Calculated properties

Compound & Space group & Case & Method & Remark & Formation energy at the VBM for charge state +1 [eV] & Formation energy at the VBM for charge state -1 [eV] & Formation energy at the VBM for charge state -3 [eV] \\
\hline
rhombohedral Ge$_{2}$TeSe & No. 160 & neodymium incorporated on the germanium sublattice, Wyckoff site 3a, (x, y, z) = (0, 0, 0.17), atomic chemical potentials minimizing the defect formation energy & r²SCAN+rVV10 with HSE06 band edges & further charges may be stable & 1.60 & 1.79 & 2.27 \\